In the lab, Co (phase not stated) shows a mean surface energy of 2.282 J/m² (high temperature, printed temperature unit doubtful). When the (0001) surface of dhcp Co (P63/mmc) (6.0 Å film) is calculated with DFT-LDA (remark: doubtful: it includes the strain energy of another functional's geometry), the E$_{surf}$ is 2.77 J m-2.

When a (11$\bar{2}$0)-oriented trigonal NiAl$_2$ surface (P$\bar{3}$m1) (slab thickness = 7.0 Å) is calculated with GGA-PBE, the E$_{surf}$ is 1.41 J m-2.

We ran revTPSS on a (11$\bar{2}$0)-oriented CuPt-ordered GaInAs$_2$ surface (slab thickness = 8.3 Å) (remark: doubtful: it includes the strain energy of another functional's geometry) and found that its E$_{surf}$ is 0.46 J m-2.

We ran PBEsol+D3 on a (001)-oriented GaCsS$_2$-mC16 surface (C2/c) (slab thickness = 13.8 Å) (remark: doubtful: it includes the strain energy of another functional's geometry) and found that its E$_{surf}$ is 0.55 J m-2.

When a (110)-oriented B11 AgZr surface (slab thickness = 9.7 Å) is calculated with DFT-LDA (remark: doubtful: it includes the strain energy of another functional's geometry), the E$_{surf}$ is 1.74 J m-2.

When a (11$\bar{2}$0)-oriented trigonal AlBN$_2$ surface (P3m1) (slab thickness = 4.3 Å) is calculated with SevenNet-l3i5 (machine-learned potential), the E$_{surf}$ is 1.20 J m-2.

When a (10$\bar{1}$0)-oriented trigonal CdMg$_2$O$_3$ surface (P$\bar{3}$m1) (slab thickness = 5.4 Å) is calculated with r2SCAN meta-GGA, the E$_{surf}$ is 2.46 J m-2.

When a (001)-oriented epsilon-Bi$_2$O$_3$ surface (Pccn) (slab thickness = 11.2 Å) is calculated with GGA-PBEsol, the E$_{surf}$ is 0.96 J m-2.

When the (100) surface of Mg3NP (Pnma) (8.9 Å film) is calculated with GGA-PBE, the E$_{surf}$ is 1.04 J m-2.

When a (010)-oriented orthorhombic Pd$_2$SiGe surface (Pmc2$_1$) (slab thickness = 18.5 Å) is calculated with GGA-PBEsol, the E$_{surf}$ is 1.76 J m-2.

We ran SevenNet-0 (machine-learned potential) on a (001)-oriented eta-Sn$_4$Au surface (Ccce) (slab thickness = 13.0 Å) and found that its E$_{surf}$ is 0.24 J m-2.

When a (010)-oriented orthorhombic VTaP$_2$ surface (Imm2) (slab thickness = 4.9 Å) is calculated with GGA-PBE, the E$_{surf}$ is 2.71 J m-2.

We ran DFT-LDA on a (11$\bar{2}$0)-oriented hexagonal MoP surface (slab thickness = 11.2 Å) (remark: doubtful: it includes the strain energy of another functional's geometry) and found that its E$_{surf}$ is 2.82 J m-2.

We ran CHGNet 0.3.0 (machine-learned potential) on a (110)-oriented monoclinic RhMnP$_4$ surface (P2/m) (slab thickness = 9.7 Å) and found that its E$_{surf}$ is 0.43 J m-2.

When InP (F-43m) is measured, the surface energy is 0.86 J/m² (single crystal, (110) face, indentation bend fracture). We ran PBE+D4 on a (11$\bar{2}$0)-oriented wurtzite InP surface (slab thickness = 4.2 Å) and found that its E$_{surf}$ is 0.65 J m-2.

When the (110) surface of zinc-blende AlP (F-43m) (7.7 Å film) is calculated with GGA-PBE (remark: doubtful: it includes the strain energy of another functional's geometry), the E$_{surf}$ is 0.89 J m-2.

When a (001)-oriented ε-FeSi surface (slab thickness = 6.7 Å) is calculated with PET-OMat-S (machine-learned potential), the E$_{surf}$ is 2.20 J m-2.

When a (11$\bar{2}$0)-oriented rhombohedral ZnCdSSe surface (R3m) (slab thickness = 6.1 Å) is calculated with GGA-PBE, the E$_{surf}$ is 0.26 J m-2.

We ran DFT-LDA on a (11$\bar{2}$0)-oriented rhombohedral Pb$_2$SSe surface (R$\bar{3}$m) (slab thickness = 4.3 Å) (remark: doubtful: it includes the strain energy of another functional's geometry) and found that its E$_{surf}$ is 0.35 J m-2.

When a (100)-oriented orthorhombic Zn$_2$SeTe surface (Pmn2$_1$) (slab thickness = 8.3 Å) is calculated with DFT-LDA (remark: doubtful: it includes the strain energy of another functional's geometry), the E$_{surf}$ is 0.39 J m-2.

When a (010)-oriented orthorhombic CaCl$_2$ surface (Pnnm) (slab thickness = 9.7 Å) is calculated with r2SCAN+D3(BJ) (remark: doubtful: it includes the strain energy of another functional's geometry), the E$_{surf}$ is 0.41 J m-2.

We ran PET-OMAD-S (machine-learned potential) on a (110)-oriented tetragonal MoGeSi surface (I4mm) (slab thickness = 11.5 Å) and found that its E$_{surf}$ is 1.86 J m-2.

In experiments on Mo (Im-3m), the mean surface energy is 1.96 J/m² (solid-vapor, at the melting point). When a (110)-oriented cubic Mo surface (Im$\bar{3}$m) (slab thickness = 6.7 Å) is calculated with optB86b-vdW (remark: doubtful: it includes the strain energy of another functional's geometry), the E$_{surf}$ is 3.29 J m-2.

We ran r2SCAN meta-GGA on a (110)-oriented α-InCuSe$_2$ surface (slab thickness = 4.1 Å) and found that its E$_{surf}$ is 0.36 J m-2.

We ran BLYP on a (11$\bar{2}$0)-oriented hexagonal CuTi surface (P$\bar{6}$m2) (slab thickness = 6.8 Å) (remark: doubtful: it includes the strain energy of another functional's geometry) and found that its E$_{surf}$ is 1.31 J m-2.

We ran PET-OMat-S (machine-learned potential) on a (100)-oriented tetragonal TaTi$_2$LaO$_8$ surface (I$\bar{4}$m2) (slab thickness = 3.5 Å) and found that its E$_{surf}$ is 0.57 J m-2.

When a (10$\bar{1}$0)-oriented hexagonal NiPdSi surface (P$\bar{6}$2m) (slab thickness = 5.3 Å) is calculated with PET-OMat-S (machine-learned potential), the E$_{surf}$ is 1.68 J m-2.

When a (11$\bar{2}$0)-oriented trigonal ZnSiN$_2$ surface (P3m1) (slab thickness = 7.7 Å) is calculated with SevenNet-l3i5 (machine-learned potential), the E$_{surf}$ is 1.01 J m-2.

When a (11$\bar{2}$0)-oriented rhombohedral ZrHfCN surface (R3m) (slab thickness = 6.5 Å) is calculated with rev-vdW-DF2 (remark: doubtful: it includes the strain energy of another functional's geometry), the E$_{surf}$ is 3.52 J m-2.

In experiments on InAs (F-43m), the surface energy is 0.43 J/m² (single crystal, (110) face, indentation). We ran GGA-PBE on the (11-20) surface of wurtzite InAs (P63mc) (6.5 Å film) and found that its E$_{surf}$ is 0.43 J m-2.

We ran GGA-PBEsol on a (110)-oriented tetragonal NiPtFeMn surface (P4mm) (slab thickness = 7.6 Å) and found that its E$_{surf}$ is 2.31 J m-2.

We ran MACE-MPA-0 (machine-learned potential) on a (100)-oriented tetragonal NiLa$_2$S$_4$ surface (I4/mmm) (slab thickness = 4.7 Å) and found that its E$_{surf}$ is 0.36 J m-2.